First-principles data

Q: What does r2SCAN give for a (100)-oriented slab of HfMgZn (~8 Å thick, outermost Mg replaced by In)?
A: The electron work function is 4.10 eV.

Q: What does rMS-RPBEl give for the (11-20) surface of KLi2LuSb2 (space group P-3m1) (9.2 Å film)?
A: The valence band maximum below the vacuum level is 3.30 eV.

Task: estimate the HSE06 result for Zn substituting for Al (site 5 of 5) in La2AuAl7 (space group C222) (1 in 21).
Answer: mean density of states in a window of roughly ±0.4 eV centred on EF 0.225 states/eV per atom

Task: estimate the HSE06 result for B4GaP4Sb (space group I-4).
Answer: volume 14.1 Å^3/atom

Task: estimate the r²SCAN+D3(BJ) result for Cl2FLa (space group Cmcm).
Answer: volume 24.1 Å^3/atom

Task: estimate the r²SCAN+SOC result for the neutral V_La defect (14-fold site) in La4Mg3 (space group Cmmm) (Mg-rich environment, 28 atoms per supercell) (remark: doubtful: it includes the strain energy of another functional's geometry).
Answer: formation energy 1.29 eV

Task: estimate the RPA@PBEsol result for C2CoNb (space group P4/mmm) (remark: doubtful: it includes the strain energy of another functional's geometry).
Answer: mixing enthalpy with respect to Fm-3m NbC and Fm-3m CoC 127.6 meV/atom

Task: estimate the LDA result for the Pt_Ag defect (next to 8 Ca) in Ag5Ca6Ir (space group C2/m) (1 out of 15).
Answer: mean density of states in a window of roughly ±0.4 eV centred on EF 0.537 states/eV per atom

Q: What does LDA give for a neutral Sc interstitial in Y3ScO (space group Pm-3m) (35-atom cell)?
A: The mean density of states in a window of roughly ±0.4 eV centred on EF is 1.111 states/eV per atom.

Task: estimate the r2SCAN result for SrAu4In (space group F-43m).
Answer: reflectance at 589 nm 67.05 %, index of refraction at 589 nm 1.912, k (589 nm) 3.838 and k (193 nm) 1.486

In experiments on undoped Cu2ZnSiS4 (wurtz-stannite, Pmn21), the band gap is 2.99 eV (indirect, E perpendicular to c, extrapolated to 0 K).
Task: estimate the r²SCAN+D3(BJ)-ATM result for As substituting for S (site 1 of 3) in Cu2ZnSiS4 (space group Pmn21) (1 in 16).
Answer: theoretical maximum bandgap in the neighbourhood of the Fermi energy 1.384 eV and theoretical ε(lowest unoccupied) − ε(highest occupied) 0.026 eV

Q: What does SevenNet-0 (machine-learned potential) give for La4Zn2In (space group R-3m)?
A: The bulk modulus is 35 GPa.

Task: estimate the OFR2 result for the Ca_Sr defect in AlBaFO4Sr2 (space group I4/mcm) (1 out of 8) (remark: doubtful: it includes the strain energy of another functional's geometry).
Answer: substitution energy E_sub -0.05 eV

Q: What does TM give for Zr substituting for Pt in PtTe (space group R-3m) (1 in 14)?
A: The mean density of states in a window of roughly ±0.4 eV centred on EF is 0.480 states/eV per atom.

Q: What does r2SCAN give for Au7Sb3 (space group P-1)?
A: The mean density of states in a window of roughly ±0.4 eV centred on EF is 0.351 states/eV per atom.

Q: What does r2SCAN give for Pt-site vanadium in fluorite-type PtSn2 (space group Fm-3m) (1 out of 8) (remark: doubtful)?
A: The substitution energy E_sub is 1.64 eV.